Crystal	Functional	Remark	Result
gas-phase reaction Ti(NiPr2)(OMe)3 → Ti(NHiPr)(OMe)3 + propene	ωB97M(2)//PBE0-D3(BJ)	not checked against measurements	reaction enthalpy ΔH_r at T = 298 K 77.3 kJ/mol
gas-phase reaction Zr(N(CH3)2)3Cp → Zr(CH3NCH2)(N(CH3)2)Cp + HN(CH3)2	PBE0-D3(BJ)	not checked against measurements	reaction enthalpy Δ_rH at T = 298 K 200.2 kJ/mol; reaction entropy change, ΔS_r, at 298 K and 1 bar 171 J/(mol K)